First-principles data

DFT (r2SCAN) run on Pr5Tl3(110) slab (I4/mcm), terminated by half a plane of Pr over Tl and, on the other side, terminated by half a plane of Pr over Pr2Tl2 finished: mean surface excess energy per unit area = 1.02 J/m^2, tensile surface stress averaged over both faces and all in-plane directions = 0.6 N/m
hybrid DFT (HSE06) run on polar orthorhombic HfO2 (Pca21), fluorine dopant on an oxygen site complexed with a titanium dopant on a hafnium site (FO–TiHf) finished: binding energy (energy cost of separating the pair) for F_O^{+} + Ti_Hf^{+} ⇌ (F_O–Ti_Hf)^{2+} = 0.18 eV, binding energy (energy cost of separating the pair) for F_O^{+} + Ti_Hf^{0} ⇌ (F_O–Ti_Hf)^{+} = 0.17 eV, binding energy (energy cost of separating the pair) for F_O^{+} + Ti_Hf^{-} ⇌ (F_O–Ti_Hf)^{0} = 0.54 eV, binding energy (energy cost of separating the pair) for F_O^{+} + Ti_Hf^{2-} ⇌ (F_O–Ti_Hf)^{-} = 0.86 eV